CO adlayer on Si-terminated TaSi2(10-12), surface cell area 1.53 nm² by r2SCAN+rVV10//rev-vdW-DF2 (remark: not checked against measurements; at best metastable in rev-vdW-DF2; lies above a mixture of thinner and denser layers in rev-vdW-DF2) -> integral adsorption energy per adsorbate at 11.8 nm⁻² (negative if bound) -0.83 eV
bare Ge(111), with adatoms and rest atoms (2×2), etch step NF3(g) → F (on 1 Ge) + NF2 (near the surface, with no covalent bond to it) (NF3 breaking its N-F bond), 1.66 nm² surface cell by transition-state theory on rev-vdW-DF2//r2SCAN+rVV10 (remark: not checked against measurements; the path was followed in a higher electronic state) -> log10 of the rate per vacant site in s⁻¹ for barrier crossing from the gas phase, 1 Torr and 25 °C 2.2, log10 of the rate per vacant site in s⁻¹ for barrier crossing from the gas phase, 1 Torr and 250 °C 2.5, log10 of the rate per vacant site in s⁻¹ for barrier crossing from the gas phase, 1 Torr and 600 °C 2.9, log10 of the first-order rate constant in s⁻¹ for reaction of the adsorbed reactant at 25 °C 10.0, log10 of the first-order rate constant in s⁻¹ for reaction of the adsorbed reactant at 250 °C 11.0
gas-phase reaction SiH2Me2 → SiH2Me + Me by a collision-limit estimate on ωB97M(2)//PBE0-D3(BJ) (remark: not checked against measurements) -> log10(k∞,max/s⁻¹) at 200 °C -23.5, log10(k∞,max/s⁻¹) at 300 °C -16.2, log10(k∞,max/s⁻¹) at 400 °C -11.0
R-stacked bilayer MoS2 halfway between the AbA BcB and AbA CaC stackings, vertical pressure P_z = 2 GPa, site labels in bottom-up order, uppercase anions by rev-vdW-DF2 (remark: not checked against measurements; sensitive to the choice of valence shells) -> relative enthalpy ΔH with respect to AbA BcB stacking 28.26 meV per unit cell, interlayer spacing d (between the facing atomic planes) 2.933 Å
amorphous Si3N4 with 4.3 NH2 and 4.3 NH per 100 Å² of surface, (cyclopentadienyl)tris(dimethylamido)hafnium adsorbed on a full inhibitor layer of butylamine (bound by BuNH2 → C4H11N*; 1.7 per nm²), less one molecule per cell,, 1.16 nm² supercell by optB88-vdW//r2SCAN+rVV10 (remark: not checked against measurements; one patch of a glass that a learned potential made; the slab has a lower form) -> molecular E_ads, negative for exothermic adsorption -1.46 eV
niobium nitride (NbN) in P-6m2, interstitial Si diffusion by HSE06 on r2SCAN geometries (remark: not checked against measurements; a hybrid on so coarse a k-mesh is unreliable in a metal) -> migration energy in the (001) plane 1.84 eV
gaseous GaCl(NMe3), name: chloro(trimethylamine)gallium by CCSD(T)//ωB97X-D3(BJ) (remark: not checked against measurements) -> vertical ionization potential 8.40 eV, adiabatic ionization energy 7.68 eV
TiRe in Pm-3m, r²SCAN geometry by DFT-HSE06 -> Sharvin conductance per unit area through the (001) plane 1.22 ×10¹⁵ S/m², Sharvin conductance per unit area through the (110) plane 1.18 ×10¹⁵ S/m², Sharvin conductance per unit area through the (111) plane 1.18 ×10¹⁵ S/m²